AuGe2S2 (C2/m) was studied in r2SCAN+rVV10 (remark: elastically unstable), where its elastic tensor component C11 equals 32.5 GPa, its elastic tensor component C12 equals 19.0 GPa, its elastic tensor component C13 equals 19.8 GPa, its elastic tensor component C22 equals 128 GPa, its elastic tensor component C23 equals 16.9 GPa and its elastic tensor component C33 equals 79.5 GPa.
Within r2SCAN+rVV10, Bi2Ca3Sb (P63/mcm) is found to have an elastic tensor component C11 of 60.2 GPa, an elastic tensor component C12 of 33.4 GPa, an elastic tensor component C13 of 19.6 GPa, an elastic tensor component C33 of 87.4 GPa and an elastic tensor component C44 of 22.4 GPa.
SnLa2O5 (Pbam) was studied in DFT (r2SCAN), where its elastic tensor component C44 equals 80.9 GPa, its elastic tensor component C55 equals 74.6 GPa and its elastic tensor component C66 equals 50.5 GPa.
TiNb5Pt2 (P-4m2) was studied in DFT (r2SCAN), where its elastic tensor component C11 equals 393 GPa, its elastic tensor component C12 equals 129 GPa, its elastic tensor component C13 equals 117 GPa, its elastic tensor component C33 equals 387 GPa, its elastic tensor component C44 equals 71.7 GPa and its elastic tensor component C66 equals 75.3 GPa.
Within DFT (r2SCAN), Ir4BaS8 (C2/m) is found to have an elastic tensor component C46 of 12.7 GPa.
barium selenite (Pnma) was studied in DFT (r2SCAN), where its elastic tensor component C44 equals 35.0 GPa, its elastic tensor component C55 equals 23.1 GPa and its elastic tensor component C66 equals 18.3 GPa.
Within r2SCAN+rVV10, GaInMnS4 (R3m) is found to have an elastic tensor component C11 of 93.5 GPa, an elastic tensor component C12 of 41.8 GPa, an elastic tensor component C13 of 27.8 GPa, an elastic tensor component C33 of 63.3 GPa, an elastic tensor component C44 of 15.6 GPa and an elastic tensor component C14 of -2.1 GPa.
InAgBa2O4 (P4/mmm) was studied in DFT (r2SCAN), where its elastic tensor component C11 equals 162 GPa, its elastic tensor component C12 equals 52.2 GPa, its elastic tensor component C13 equals 47.5 GPa, its elastic tensor component C33 equals 175 GPa, its elastic tensor component C44 equals 9.2 GPa and its elastic tensor component C66 equals 46.7 GPa.
Within DFT (r2SCAN), VFe5Al4 (P4/mmm) is found to have an elastic tensor component C11 of 321 GPa, an elastic tensor component C12 of 81.1 GPa, an elastic tensor component C13 of 108 GPa, an elastic tensor component C33 of 215 GPa, an elastic tensor component C44 of 119 GPa and an elastic tensor component C66 of 74.8 GPa.
AlPtTm (Pnma) was studied in DFT (r2SCAN), where its elastic tensor component C44 equals 73.8 GPa, its elastic tensor component C55 equals 21.9 GPa and its elastic tensor component C66 equals 43.1 GPa.
BaFe2P2O8 (P1) was studied in r2SCAN+U, where its elastic tensor component C44 equals 35.8 GPa, its elastic tensor component C55 equals 40.9 GPa, its elastic tensor component C66 equals 50.0 GPa, its elastic tensor component C14 equals -6.2 GPa, its elastic tensor component C15 equals -0.4 GPa and its elastic tensor component C16 equals 1.2 GPa.
V4Ca3SrO12 (Pm) was studied in r2SCAN+U, where its elastic tensor component C44 equals 93.0 GPa, its elastic tensor component C55 equals 116 GPa, its elastic tensor component C66 equals 110 GPa, its elastic tensor component C15 equals 0.4 GPa, its elastic tensor component C25 equals -0.2 GPa and its elastic tensor component C35 equals 1.2 GPa.
Sr3Ag4Zn2 (C2/m) was studied in DFT (r2SCAN), where its elastic tensor component C11 equals 60.2 GPa, its elastic tensor component C12 equals 36.3 GPa, its elastic tensor component C13 equals 27.0 GPa, its elastic tensor component C22 equals 75.9 GPa, its elastic tensor component C23 equals 36.9 GPa and its elastic tensor component C33 equals 61.9 GPa.
Within DFT (r2SCAN), rhombohedral Zn17Dy2 is found to have an elastic tensor component C11 of 183 GPa, an elastic tensor component C12 of 59.0 GPa, an elastic tensor component C13 of 47.5 GPa, an elastic tensor component C33 of 194 GPa, an elastic tensor component C44 of 61.7 GPa and an elastic tensor component C14 of -2.9 GPa.
Within DFT (r2SCAN), Al4CuNi3 (P4/mmm) is found to have an elastic tensor component C11 of 220 GPa, an elastic tensor component C12 of 141 GPa, an elastic tensor component C13 of 141 GPa, an elastic tensor component C33 of 211 GPa, an elastic tensor component C44 of 129 GPa and an elastic tensor component C66 of 130 GPa.
Sn2La (Cmcm) was studied in DFT (r2SCAN), where its elastic tensor component C44 equals 31.2 GPa, its elastic tensor component C55 equals 52.9 GPa and its elastic tensor component C66 equals 36.2 GPa.
GaPtMg2O6 (R3) was studied in DFT (r2SCAN), where its elastic tensor component C15 equals 13.7 GPa.
Within DFT (r2SCAN), NaRu2O4 (Pnma) is found to have an elastic tensor component C11 of 270 GPa, an elastic tensor component C12 of 108 GPa, an elastic tensor component C13 of 121 GPa, an elastic tensor component C22 of 275 GPa, an elastic tensor component C23 of 134 GPa and an elastic tensor component C33 of 298 GPa.
C28H32CdN2O4P2S4 (P-1) was studied in r2SCAN+rVV10, where its elastic tensor component C11 equals 17.3 GPa, its elastic tensor component C12 equals 6.9 GPa, its elastic tensor component C13 equals 14.5 GPa, its elastic tensor component C22 equals 13.2 GPa, its elastic tensor component C23 equals 8.1 GPa and its elastic tensor component C33 equals 32.4 GPa.
Within DFT (r2SCAN), La7VO7Se5 (Cmcm) is found to have an elastic tensor component C44 of 22.1 GPa, an elastic tensor component C55 of 37.9 GPa and an elastic tensor component C66 of 30.4 GPa.
Within DFT (r2SCAN), Pd6InAs (P4/mmm) is found to have an elastic tensor component C11 of 202 GPa, an elastic tensor component C12 of 154 GPa, an elastic tensor component C13 of 144 GPa, an elastic tensor component C33 of 211 GPa, an elastic tensor component C44 of 61.7 GPa and an elastic tensor component C66 of 63.9 GPa.
Within DFT (r2SCAN), CaLaPt4 (F-43m) is found to have an elastic tensor component C11 of 214 GPa, an elastic tensor component C12 of 121 GPa and an elastic tensor component C44 of 73.5 GPa.
ZnCu6Ti (C2/m) was studied in DFT (r2SCAN), where its elastic tensor component C11 equals 239 GPa, its elastic tensor component C12 equals 134 GPa, its elastic tensor component C13 equals 87.1 GPa, its elastic tensor component C22 equals 188 GPa, its elastic tensor component C23 equals 138 GPa and its elastic tensor component C33 equals 231 GPa.
strontium metaborate (Pbcn) was studied in DFT (r2SCAN), where its elastic tensor component C44 equals 19.6 GPa, its elastic tensor component C55 equals 21.3 GPa and its elastic tensor component C66 equals 77.2 GPa.